DFT results

orthorhombic BaAuSn (Imm2) was studied in GGA-PBEsol, where its lowest zone-centre optic mode frequency (negative when imaginary) equals 43.97 1/cm, its electron-phonon coupling constant λ equals 0.306 and its average distance an electron travels between collisions at 300 K equals 10.43 nm.

Within r²SCAN, tetragonal PtCu (P4/mmm) is found to have a basal-plane resistivity due to electron-phonon scattering at 300 K of 5.832 μΩ-cm, a ρ_ph(300 K) along c of 6.271 μΩ-cm, an electron-phonon coupling constant λ of 0.284 and an average distance an electron travels between collisions at 300 K of 15.42 nm.